First-principles data

crystal  space group  system  method  remark  result  measured
tetragonal CsRbCaBr4  I4mm, tetragonal  same cell size and shape as CsRbCaCl4  DFT (PBEsol)  without LO-TO splitting  highest zone-center phonon frequency 310 cm⁻¹  -
AlB2-type HfB2  P6/mmm, hexagonal  ε_[11-20] = -1.5%, uniaxial  MN12-SX  -  computed band gap 0.00 eV  unstrained HfB2 (P6/mmm): band gap = 0 eV (a metal, no gap)
trigonal SrCaNI  P-3m1, trigonal  -  vdW-DF-cx  -  elastic constant C33 98.58 GPa; elastic constant C44 31.08 GPa; Poisson's ratio (Hill average) 0.236; longitudinal speed of sound in a polycrystal 4.622 km/s; transverse speed of sound in a polycrystal 2.715 km/s; elastic Debye temperature 309.8 K  -
monoclinic PbBiO2F  P21/m, monoclinic  +1.5% strain along [001], no Poisson relaxation  DFT (PBEsol)  -  static dielectric constant 25.9  -
cubic SrSiO3  Pm-3m, cubic  at a pressure of 15 GPa  r2SCAN meta-GGA  -  computed band gap 4.69 eV  -
tetragonal LaCo2B2  I4/mmm, tetragonal  at a pressure of 3 GPa  DFT (PBEsol)  -  volume 12.6 Å³ per atom  -
monoclinic La3NOS2  C2/m, monoclinic  -  r2SCAN meta-GGA  -  lattice constant a 15.88 Å; lattice constant b 4.091 Å; lattice constant c 10.07 Å; density 5.237 g/cm³; mean distance to the nearest neighbour 2.508 Å; β of the conventional cell 97.74 °  -
tetragonal CaC4S4  I41/amd, tetragonal  -  DFT (PBEsol)  -  lowest optical phonon at the zone centre (negative if imaginary) -38.74 cm⁻¹; mean electronic relative permittivity 6.037; long-wavelength refractive index (mean over directions) 2.457  -